Relaxed structures from a DFT study of interstitial O near the interface of Al2O3 on Ga-terminated GaAs(001)

They can include metastable forms and reference structures, such as a clean host or a free molecule. Learned potentials proposed many of the starting structures, and made any amorphous part.

A periodic cell (Al56As48Ga56H2O96), relaxed in r2SCAN:
258
Lattice="11.3358 0 0 0 11.3358 0 -0.0466 0.1965 31.2178" pbc="T T T"
Ga 8.105 2.923 0.1
Ga 5.736 5.408 0.173
Ga 8.622 8.692 0.179
Ga 2.55 8.836 0.286
Ga 0.095 11.29 0.31
Ga 5.287 0.513 0.504
Ga 2.935 3.027 0.906
As 9.767 4.321 1.407
As 6.954 7.265 1.384
As 1.233 7.163 1.487
As 4.085 10.116 1.7
As 9.871 10.086 1.727
As 1.331 1.48 1.807
As 6.981 1.607 1.793
As 4.427 4.486 1.991
Ga 8.389 5.8 2.881
Ga 11.202 3.017 3.005
Ga 2.707 5.892 3.035
Ga 5.588 8.642 2.968
Ga 8.437 0.133 3.134
Ga 11.276 8.571 3.052
Ga 2.75 0.123 3.233
Ga 5.722 2.994 3.359
As 1.332 4.395 4.441
As 9.81 7.166 4.419
As 9.841 1.6 4.497
As 4.164 7.278 4.458
As 1.317 10.001 4.537
As 6.992 10.021 4.472
As 4.19 1.55 4.602
As 7.138 4.483 4.579
Ga 11.254 0.137 5.906
Ga 2.735 2.991 5.939
Ga 5.587 5.848 5.898
Ga 11.253 5.797 5.883
Ga 2.775 8.645 5.947
Ga 8.428 8.598 5.882
Ga 5.615 0.108 5.961
Ga 8.484 2.999 5.976
As 1.337 1.537 7.346
As 7.038 1.558 7.343
As 4.189 4.408 7.32
As 1.343 7.21 7.324
As 7.008 7.223 7.348
As 9.846 10.035 7.305
As 9.892 4.393 7.376
As 4.19 10.043 7.373
Ga 8.456 0.121 8.742
Ga 2.777 5.812 8.749
Ga 2.767 0.123 8.78
Ga 11.273 2.948 8.786
Ga 5.598 2.972 8.754
Ga 8.431 5.789 8.767
Ga 5.608 8.633 8.79
Ga 11.274 8.639 8.756
As 1.376 4.373 10.144
As 4.2 1.537 10.173
As 9.858 1.511 10.197
As 7.022 4.365 10.2
As 4.177 7.225 10.198
As 9.847 7.219 10.166
As 1.361 10.034 10.214
As 7.051 10.056 10.165
Ga 11.3 5.796 11.541
Ga 5.641 0.119 11.588
Ga 11.289 0.123 11.647
Ga 2.759 2.947 11.565
Ga 8.412 2.894 11.626
Ga 5.61 5.816 11.607
Ga 8.442 8.636 11.602
Ga 2.777 8.622 11.678
As 9.914 4.334 12.92
As 4.157 4.367 12.948
As 1.389 1.558 13.044
As 1.333 7.149 13.046
As 6.995 7.276 13.029
As 9.885 10 13.047
As 4.263 10.067 13.038
As 7.001 1.48 13.1
Ga 8.497 5.781 14.23
Ga 2.89 0.187 14.444
Ga 5.494 2.966 14.405
Ga 11.296 2.999 14.45
Ga 2.789 5.723 14.445
Ga -0.018 8.612 14.501
Ga 8.443 11.331 14.503
Ga 5.559 8.63 14.586
As 7.007 4.462 15.564
As 9.891 1.502 15.807
As 9.846 7.057 15.813
As 1.597 9.981 15.788
As 4.014 7.217 15.881
As 4.125 1.668 16.001
As 1.387 4.322 15.976
As 7.1 9.958 16.086
Ga 8.227 2.905 16.876
Ga 0.237 0.193 16.995
Ga 5.617 5.825 17.025
Ga 5.819 0.398 17.218
Ga 0.166 5.98 17.316
Ga 8.221 8.007 17.355
Ga 2.386 2.73 17.665
Ga 2.651 8.578 17.711
O 7.004 1.784 17.854
O 6.677 7.143 17.947
O 0.922 7.661 17.931
H 5.006 4.764 18.001
O 1.302 1.229 18.223
O 11.189 10.382 18.428
O 8.702 3.689 18.454
O 4.303 8.355 18.655
O 4.789 11.227 18.675
Al 11.112 8.68 18.834
O 11.251 5.071 18.914
O 9.451 7.952 18.861
O 2.814 3.887 19.103
O 2.335 9.952 19.259
Al 7.552 2.408 19.485
Al 5.828 7.605 19.534
Al 1.134 11.267 19.589
Al 10.017 3.865 19.681
Al 4.056 9.706 19.82
Al 5.221 0.765 20.105
O 6.384 3.743 20.078
Al 1.355 4.754 20.118
Al 4.398 4.017 20.172
O 4.968 6.019 20.233
O 6.943 0.744 20.267
O 9.146 2.281 20.301
O 1.951 6.557 20.335
O 0.338 3.167 20.369
O 7.343 6.907 20.411
O 6.088 9.294 20.352
Al 8.902 7.642 20.594
O -0.02 8.555 20.617
O 4.365 2.203 20.722
Al 7.18 5.2 20.785
O 10.929 11.228 20.767
O 9.017 4.907 20.854
O 1.863 0.895 21.034
Al 3.531 6.635 21.123
O 8.74 9.33 21.06
Al 7.332 10.469 21.131
O 3.92 8.393 21.21
O 4.266 10.995 21.16
Al 9.771 1.086 21.326
O 3.216 4.661 21.441
Al 0.628 7.066 21.432
O 0.294 5.3 21.617
Al 10.374 9.779 21.616
Al 0.922 2.229 21.701
Al 3.414 1.125 21.825
O 9.86 7.112 22.107
O 8.632 0.152 22.195
Al 5.076 9.246 22.329
Al 9.987 5.236 22.376
O 6.697 5.152 22.511
O 10.791 1.791 22.609
O 6.411 10.443 22.698
O 2.135 2.774 22.899
O 3.597 6.568 23.041
O 1.09 7.63 23.06
O 6.047 7.841 23.13
O 6.637 2.057 23.175
Al 2.999 4.486 23.21
O 9.035 3.764 23.265
O 10.765 9.646 23.343
Al 7.241 3.697 23.392
Al 5.398 6.126 23.412
O 3.97 0.829 23.485
O 3.765 9.382 23.651
Al 7.657 11.407 23.694
O 4.635 4.468 23.889
Al 10.708 7.533 23.881
Al 2.656 7.912 23.895
Al 9.807 2.332 23.971
O 10.673 5.737 24.001
O 1.481 0.643 24.322
Al 5.395 1.521 24.254
Al 7.209 8.398 24.395
O 8.21 9.911 24.527
Al 0.391 10.603 24.497
Al 3.082 10.869 24.469
Al 1.491 2.553 24.65
O 1.965 4.42 24.701
O 8.765 1.174 24.762
O 8.943 7.649 24.835
O 11.078 2.991 24.991
O 1.806 9.629 25.019
O 6.924 4.029 25.059
O 6.437 0.347 25.175
O 7.03 6.653 25.2
O 5.557 6.292 25.321
Al 10.8 4.73 25.375
Al 9.547 9.267 25.533
O 4.783 2.511 25.567
O 2.341 7.115 25.584
O 11.121 8.175 25.583
Al 5.212 4.273 25.652
O 6.118 8.912 25.821
O 10.603 10.719 25.851
O 3.967 11.323 25.978
O 9.26 5.152 26.255
Al 2.169 5.4 26.266
Al 1.381 8.44 26.285
Al 7.831 0.917 26.356
O 2.038 2.255 26.392
Al 5.602 10.488 26.413
Al 3.706 1.66 26.604
Al 7.757 4.197 26.587
O 3.807 4.796 26.614
Al 8.838 7 26.696
O 0.457 5.11 26.775
Al 6.002 7.414 26.763
O 8.016 2.529 26.949
O 8.892 8.856 27.131
O 6.177 4.524 27.394
O 4.498 7.268 27.629
Al 10.548 10.999 27.583
O 6.668 11.437 27.614
Al 0.861 2.231 27.765
O 7.317 6.77 27.803
O 2.075 9.065 27.798
O 9.068 0.539 27.854
O 4.812 9.827 27.94
O 0.703 0.498 28.04
O 10.666 3.044 27.992
O 10.008 6.854 28.03
Al 10.367 5.09 28.105
O 4.337 1.667 28.232
Al 4.167 5.606 28.177
Al 9.017 2.536 28.409
O 2.439 5.621 28.431
O 8.606 4.394 28.532
Al 3.68 8.58 28.46
O 11.006 9.644 28.577
Al 9.655 8.49 28.805
Al 4.827 11.322 28.818
Al 6.954 5.21 28.891
Al 1.404 10.353 28.972
O 1.865 2.857 29.088
Al 7.689 11.407 29.219
O 3.017 11.296 29.353
Al 3.128 1.728 29.552
Al 1.616 4.634 29.601
O 5.253 5.644 29.568
O 11.273 5.188 29.674
O 8.398 9.798 29.729
O 8.252 1.841 29.864
O 3.459 8.399 30.129
O 6.021 11.447 30.107
H 10.751 0.951 30.356
O 9.752 7.698 30.504
O 7.122 4.585 30.642
O 1.16 10.163 30.75
O 3.979 2.019 31.04
O 2.186 4.581 31.184
Ga 10.798 6.248 31.182

A periodic cell (Al56As48Ga56H2O96, charge -1, net moment 1 μB), relaxed in r2SCAN:
258
Lattice="11.3358 0 0 0 11.3358 0 -0.0466 0.1965 31.2178" pbc="T T T"
Ga 8.089 2.857 0.045
O 1.925 4.217 0.193
Ga 5.683 5.324 0.172
Ga 8.591 8.65 0.212
Ga 2.554 8.797 0.281
Ga 0.086 11.24 0.332
Ga 5.271 0.468 0.48
Ga 2.884 2.925 0.972
As 9.738 4.254 1.424
As 6.928 7.198 1.389
As 1.23 7.113 1.479
As 4.091 10.071 1.711
As 6.977 1.557 1.78
As 9.859 10.04 1.754
As 1.315 1.372 1.886
As 4.389 4.425 1.998
Ga 8.374 5.743 2.869
Ga 11.201 2.977 2.996
Ga 2.695 5.856 3.02
Ga 11.285 8.523 3.039
Ga 5.597 8.598 2.96
Ga 8.433 0.104 3.13
Ga 2.768 0.043 3.269
Ga 5.725 2.947 3.336
As 1.335 4.356 4.442
As 9.814 7.118 4.412
As 9.845 1.564 4.504
As 4.17 7.234 4.455
As 7 9.982 4.475
As 4.205 1.508 4.609
As 7.132 4.436 4.579
As 1.322 9.933 4.562
Ga 11.268 0.104 5.892
Ga 2.75 2.96 5.923
Ga 5.597 5.816 5.884
Ga 11.263 5.761 5.87
Ga 2.797 8.594 5.95
Ga 8.448 8.564 5.865
Ga 5.636 0.073 5.956
Ga 8.494 2.967 5.965
As 1.357 1.505 7.338
As 7.061 1.527 7.342
As 4.207 4.378 7.314
As 1.364 7.165 7.326
As 7.028 7.191 7.339
As 9.869 10.003 7.299
As 9.908 4.359 7.372
As 4.211 10.009 7.371
Ga 8.492 0.101 8.727
Ga 5.628 2.954 8.734
Ga 2.804 5.779 8.742
Ga 8.457 5.768 8.75
Ga 11.311 8.618 8.735
Ga 2.795 0.099 8.763
Ga 11.3 2.922 8.77
Ga 5.643 8.612 8.775
As 1.408 4.339 10.14
As 9.891 7.193 10.143
As 4.239 1.519 10.153
As 9.895 1.489 10.194
As 7.055 4.343 10.19
As 4.208 7.206 10.185
As 1.394 10.014 10.206
As 7.095 10.037 10.152
Ga 0.001 5.776 11.521
Ga 0 0.111 11.641
Ga 5.696 0.122 11.557
Ga 2.802 2.919 11.552
Ga 8.455 2.883 11.613
Ga 5.65 5.809 11.584
Ga 8.512 8.629 11.569
Ga 2.818 8.608 11.661
As 9.957 4.324 12.909
As 4.208 4.355 12.923
As 1.445 1.533 13.046
As 1.364 7.138 13.028
As 7.076 7.26 12.983
As 9.942 9.982 13.044
As 4.318 10.069 12.996
As 7.051 1.474 13.088
Ga 8.559 5.785 14.231
Ga 2.979 0.177 14.444
Ga 0.025 3.006 14.427
Ga 5.547 2.971 14.391
Ga 2.802 5.699 14.414
Ga 0.014 8.575 14.514
Ga 5.688 8.687 14.503
Ga 8.501 11.324 14.489
As 7.07 4.458 15.548
As 4.227 7.157 15.702
As 9.981 1.482 15.764
As 9.86 7.066 15.846
As 1.712 9.909 15.769
As 4.179 1.693 15.976
As 1.414 4.344 15.973
As 7.144 9.982 16.084
Ga 8.341 2.913 16.855
Ga 0.341 0.179 16.963
Ga 5.693 5.813 17.077
Ga 5.897 0.464 17.205
Ga 0.2 6.002 17.351
Ga 8.192 8.023 17.386
Ga 2.428 2.752 17.656
O 7.103 1.821 17.813
H 4.981 4.718 17.904
O 0.929 7.716 17.933
Ga 2.56 8.754 17.93
O 6.669 7.14 17.997
O 1.365 1.235 18.18
O 8.819 3.727 18.396
O 11.279 10.377 18.376
O 4.284 8.439 18.546
O 4.817 11.393 18.639
O 9.438 7.962 18.849
Al 11.079 8.702 18.836
O 2.866 3.927 19.029
O -0.026 5.15 18.956
O 2.439 10.051 19.325
Al 7.6 2.469 19.469
Al 5.782 7.678 19.619
Al 1.149 11.317 19.603
Al 10.072 3.916 19.689
Al 4.291 9.847 19.749
O 6.428 3.794 20.005
O 6.248 9.467 19.992
Al 5.265 0.907 20.102
Al 4.403 4.084 20.138
O 4.91 5.959 20.148
O 6.98 0.843 20.247
Al 1.424 4.793 20.198
O 9.168 2.364 20.305
O 0.393 3.195 20.327
O 1.956 6.669 20.37
O 7.282 6.973 20.481
Al 8.864 7.694 20.589
O 0.071 8.674 20.57
O 10.886 11.348 20.646
O 4.364 2.3 20.724
O 9.019 4.967 20.806
Al 7.184 5.234 20.807
O 1.876 0.906 21.022
O 8.801 9.398 20.991
Al 3.557 6.646 21.131
O 4.359 8.328 21.083
Al 7.357 10.497 21.079
O 4.352 11.089 21.105
Al 9.724 1.136 21.336
O 3.096 4.681 21.354
Al 0.561 7.106 21.43
Al 10.438 9.875 21.546
Al 0.91 2.233 21.678
O 0.332 5.288 21.67
Al 3.43 1.161 21.811
O 9.979 7.122 21.907
O 8.578 0.183 22.19
Al 9.978 5.269 22.359
O 6.669 5.164 22.5
Al 5.135 9.103 22.55
O 10.78 1.837 22.578
O 6.501 10.289 22.705
O 2.126 2.767 22.862
O 3.569 6.613 22.987
O 6.587 2.072 23.11
Al 2.968 4.446 23.132
O 1.023 7.672 23.058
O 9.004 3.81 23.192
O 10.948 9.933 23.188
O 6.09 7.758 23.271
Al 7.204 3.709 23.376
O 3.961 0.841 23.46
Al 5.37 6.08 23.569
O 3.68 9.382 23.571
Al 7.59 0.163 23.716
O 4.591 4.362 23.756
Al 10.631 7.65 23.828
Al 9.8 2.416 23.931
Al 2.586 7.91 23.906
O 10.484 5.85 24.018
O 9.017 8.362 24.1
Al 5.318 1.679 24.244
O 1.495 0.711 24.356
Al 7.248 8.439 24.522
Al 0.398 10.689 24.512
Al 3.057 10.903 24.462
O 1.96 4.438 24.621
O 8.739 1.284 24.664
Al 1.466 2.592 24.655
O 11.061 3.097 24.932
O 6.861 4.045 25.029
O 1.781 9.643 25.016
O 6.28 0.459 25.116
O 8.082 10.311 25.172
O 5.215 6.163 25.33
Al 10.698 4.819 25.395
O 4.644 2.61 25.561
O 2.259 7.125 25.556
O 11.031 8.164 25.569
Al 9.508 9.29 25.605
Al 5.095 4.386 25.713
O 7.533 7.094 25.659
O 5.863 8.902 25.71
O 10.655 10.707 25.906
O 3.885 11.36 25.982
Al 2.112 5.398 26.129
Al 7.85 0.683 26.249
Al 1.304 8.454 26.272
O 1.966 2.283 26.415
O 9.223 5.032 26.379
Al 5.525 10.479 26.362
Al 3.648 1.697 26.611
Al 7.691 4.039 26.564
Al 5.924 7.241 26.568
O 3.598 4.72 26.802
O 0.448 5.142 26.754
O 7.977 2.356 26.891
Al 8.562 6.968 27.051
O 8.949 8.784 27.228
O 6.137 4.423 27.364
O 4.46 7.215 27.648
Al 10.57 10.967 27.638
O 6.635 11.354 27.596
Al 0.84 2.226 27.807
O 2.039 9.046 27.79
O 9.064 0.447 27.901
O 4.731 9.835 27.9
O 10.619 2.988 27.991
O 0.706 0.489 28.107
Al 10.263 4.977 28.125
O 7.12 6.7 28.083
O 4.311 1.659 28.232
O 9.898 6.75 28.191
Al 3.975 5.643 28.296
Al 8.956 2.419 28.363
Al 3.669 8.554 28.422
O 8.506 4.233 28.577
O 11.029 9.62 28.649
O 2.356 5.737 28.832
Al 4.82 11.308 28.779
Al 6.837 5.094 28.893
Al 9.701 8.454 28.887
Al 1.434 10.333 28.997
O 1.843 2.844 29.145
Al 7.665 11.325 29.185
O 3.015 11.289 29.391
Al 3.125 1.715 29.559
O 5.127 5.431 29.615
O 11.154 5.056 29.725
Al 1.524 4.575 29.758
O 8.391 9.746 29.78
O 8.225 1.754 29.867
O 3.476 8.441 30.115
O 5.993 11.404 30.096
H 10.736 0.952 30.426
O 9.799 7.7 30.605
O 7.085 4.532 30.687
O 1.168 10.141 30.788
O 3.958 1.996 31.068
Ga 10.755 6.171 31.193

A periodic cell (Al56As48Ga56H2O96, charge -1, net moment 1 μB), relaxed in r2SCAN:
258
Lattice="11.3358 0 0 0 11.3358 0 -0.0466 0.1965 31.2178" pbc="T T T"
Ga 8.151 2.904 0.125
Ga 8.595 8.628 0.166
Ga 2.62 8.825 0.204
Ga 5.578 5.396 0.346
Ga 0.103 11.225 0.273
Ga 5.317 0.507 0.45
Ga 2.935 3.014 0.845
As 9.828 4.33 1.393
As 6.952 7.236 1.435
As 1.313 7.162 1.489
As 9.879 10.038 1.732
As 4.124 10.106 1.675
As 1.341 1.454 1.77
As 7.012 1.558 1.809
As 4.353 4.395 2.127
Ga 8.428 5.784 2.858
Ga 11.233 3.009 2.971
Ga 5.628 8.649 2.969
Ga 11.313 8.556 3.025
Ga 8.47 0.101 3.127
Ga 2.701 5.885 3.081
Ga 2.772 0.11 3.188
Ga 5.755 2.925 3.377
As 9.846 7.148 4.416
As 9.87 1.59 4.484
As 1.328 4.376 4.469
As 4.193 7.276 4.466
As 1.347 9.989 4.522
As 7.02 10.011 4.496
As 4.203 1.505 4.616
As 7.167 4.458 4.565
Ga 11.277 0.126 5.882
Ga 2.752 2.971 5.928
Ga 5.615 5.83 5.877
Ga 11.254 5.778 5.892
Ga 2.796 8.635 5.939
Ga 8.458 8.574 5.871
Ga 5.633 0.079 5.971
Ga 8.508 2.981 5.959
As 1.354 1.517 7.342
As 7.06 1.544 7.338
As 4.212 4.392 7.305
As 1.361 7.195 7.319
As 7.032 7.2 7.341
As 9.872 10.021 7.293
As 9.899 4.371 7.385
As 4.206 10.02 7.384
Ga 8.476 0.103 8.73
Ga 5.616 2.96 8.741
Ga 2.796 5.794 8.735
Ga 11.291 8.626 8.745
Ga 2.779 0.107 8.776
Ga 11.288 2.926 8.78
Ga 8.44 5.772 8.768
Ga 5.628 8.607 8.784
As 1.391 4.355 10.131
As 4.218 1.525 10.159
As 9.873 1.491 10.192
As 7.032 4.347 10.197
As 4.193 7.202 10.19
As 9.862 7.205 10.154
As 1.373 10.018 10.21
As 7.07 10.037 10.153
Ga 11.312 5.78 11.529
Ga 5.656 0.106 11.572
Ga 11.3 0.103 11.649
Ga 2.772 2.93 11.557
Ga 8.425 2.877 11.62
Ga 5.62 5.798 11.609
Ga 8.457 8.619 11.595
Ga 2.788 8.602 11.669
As 9.922 4.322 12.904
As 4.166 4.351 12.938
As 1.397 1.544 13.033
As 1.341 7.131 13.03
As 7.013 7.258 13.018
As 4.28 10.046 13.01
As 9.893 9.98 13.043
As 7.014 1.465 13.084
Ga 8.511 5.764 14.239
Ga 2.908 0.163 14.425
Ga 5.505 2.95 14.399
Ga 11.304 2.998 14.441
Ga 2.792 5.71 14.445
Ga -0.022 8.576 14.503
Ga 8.447 11.315 14.499
Ga 5.571 8.618 14.574
As 7.009 4.448 15.555
As 9.897 1.492 15.779
As 9.85 7.034 15.827
As 4.024 7.218 15.849
As 1.603 9.957 15.753
As 4.137 1.641 15.967
As 1.384 4.316 15.96
As 7.101 9.949 16.076
Ga 8.241 2.897 16.883
Ga 0.244 0.181 16.971
Ga 5.622 5.836 17.025
Ga 5.832 0.397 17.223
Ga 0.182 5.966 17.358
Ga 8.212 8.005 17.362
Ga 2.402 2.702 17.622
O 7.019 1.771 17.849
Ga 2.617 8.629 17.753
O 6.657 7.158 17.937
O 0.905 7.683 17.897
H 5.01 4.778 17.98
O 1.303 1.22 18.174
O 8.726 3.694 18.433
O 11.192 10.377 18.391
O 4.299 8.378 18.602
O 4.786 11.262 18.666
Al 11.102 8.685 18.839
O 11.257 5.068 18.94
O 9.43 7.982 18.853
O 2.873 3.86 18.975
O 2.347 9.989 19.211
Al 7.535 2.4 19.495
Al 5.804 7.594 19.559
Al 1.101 11.281 19.576
Al 10.035 3.83 19.683
Al 4.088 9.738 19.785
O 6.379 3.752 20.045
Al 5.202 0.792 20.116
Al 4.347 4.028 20.142
Al 1.354 4.743 20.2
O 4.859 6.023 20.231
O 6.916 0.745 20.293
O 9.128 2.262 20.275
O 0.343 3.137 20.34
O 1.805 6.607 20.314
O 6.105 9.308 20.308
O 7.332 6.86 20.373
Al 8.861 7.668 20.582
O 0.007 8.621 20.595
O 4.334 2.216 20.72
O 10.858 11.294 20.704
Al 7.26 5.145 20.793
O 9.049 4.842 20.851
O 1.832 0.867 21.01
Al 3.401 6.698 21.046
O 3.892 8.422 21.12
O 8.743 9.351 21.088
Al 7.321 10.467 21.192
O 4.287 10.995 21.155
O 2.983 4.621 21.26
Al 9.706 1.105 21.371
Al 0.489 7.05 21.474
Al 10.415 9.82 21.585
Al 0.873 2.195 21.703
O 0.314 5.221 21.726
Al 3.364 1.141 21.826
O 9.919 7.054 21.936
O 8.539 0.204 22.245
Al 4.964 9.209 22.344
Al 9.965 5.203 22.42
O 6.776 5.164 22.492
O 10.737 1.823 22.619
O 6.478 10.25 22.831
O 2.119 2.739 22.852
O 3.439 6.534 22.889
O 6.007 7.821 22.987
Al 2.885 4.508 23.06
O 0.956 7.632 23.092
O 6.643 2.034 23.192
Al 5.352 6.136 23.222
O 8.985 3.787 23.281
O 10.811 9.827 23.261
O 3.953 0.727 23.425
O 4.603 4.332 23.421
Al 7.201 3.716 23.458
O 3.649 9.327 23.619
Al 7.677 0.321 23.818
Al 10.537 7.577 23.906
Al 2.548 7.842 23.904
Al 9.847 2.445 24.028
Al 7.193 8.851 24.036
O 10.498 5.782 24.068
Al 5.301 1.533 24.2
O 8.803 8.024 24.281
O 1.473 0.669 24.354
Al 0.335 10.647 24.539
Al 3.014 10.84 24.487
Al 1.549 2.609 24.675
O 2.114 4.428 24.688
O 8.156 10.244 24.805
O 8.738 1.417 24.865
O 11.161 3.104 24.944
O 5.132 6.203 24.953
O 6.712 4.089 25.094
O 1.725 9.629 25.053
O 6.365 0.51 25.213
Al 4.908 4.37 25.219
O 4.527 2.583 25.329
Al 10.755 4.798 25.484
O 6.033 8.914 25.515
O 2.277 7.111 25.592
O 10.968 8.177 25.587
Al 9.39 9.226 25.626
O 10.554 10.703 25.89
O 3.956 11.344 25.938
Al 5.768 7.265 26.152
Al 1.264 8.415 26.288
Al 5.63 10.463 26.329
O 2.015 2.284 26.424
Al 2.269 5.406 26.387
O 7.344 6.509 26.353
Al 7.773 1.099 26.452
O 9.336 4.816 26.499
Al 3.693 1.702 26.557
Al 7.544 4.507 26.608
O 3.9 4.671 26.625
O 0.529 5.144 26.806
O 7.81 2.721 27.11
O 8.773 8.918 27.289
O 4.659 7.197 27.516
Al 8.302 7.214 27.587
Al 10.541 11.087 27.59
O 6.644 11.43 27.621
O 9.036 0.616 27.847
Al 0.866 2.278 27.815
O 6.225 4.748 27.839
O 2.096 9.006 27.772
O 4.821 9.793 27.826
O 0.73 0.534 28.054
O 10.668 3.031 28.085
Al 10.331 5.12 28.14
O 9.98 6.912 28.115
O 4.404 1.682 28.153
Al 4.504 5.489 28.154
O 2.649 5.627 28.364
Al 3.761 8.472 28.353
Al 8.957 2.709 28.47
O 11.062 9.706 28.544
Al 4.91 11.302 28.703
Al 9.79 8.566 28.942
Al 1.489 10.365 28.903
O 8.731 4.447 28.989
O 1.945 2.893 29.095
O 7.53 6.997 29.126
Al 7.737 11.44 29.225
Al 7.058 5.316 29.333
O 3.086 11.311 29.286
Al 3.216 1.741 29.48
Al 1.765 4.71 29.545
O 0.091 5.292 29.635
O 5.119 5.673 29.827
O 8.514 9.887 29.823
O 8.262 1.841 29.912
O 3.526 8.424 30.048
O 6.034 11.431 30.077
H 10.731 0.925 30.374
O 9.982 7.827 30.639
O 1.228 10.166 30.708
O 4.009 2.019 31.017
O 6.994 4.517 30.973
O 2.241 4.621 31.177
Ga 10.91 6.251 31.151
